Formula, Space group, Case, Method, Remark, Result
gallium aluminum oxide (GaAl3O6), P-1, Mg_Ga center, r2SCAN with HSE06 band edges, further charges may be stable, N_unpaired (q = 0) 1; N_unpaired (q = -1) 0.00
barium germanide (BaGe5), Imma, "(001) face, top layer Ba, then 2 Ge", DFT (r2SCAN), -, surface energy γ 0.44 J/m^2
barium europium tantalum oxide (Ba2EuTaO6), R-3, "(11-20) face, top layer a half layer of O, then O, from the bulk band edges", hybrid DFT (HSE06), -, valence band maximum below the vacuum level 6.88 eV
C4H3KN2O4(100), C2/c, "top layer 4 N, then OH, from the bulk band edges", r2SCAN+rVV10, -, valence band maximum below the vacuum level 6.56 eV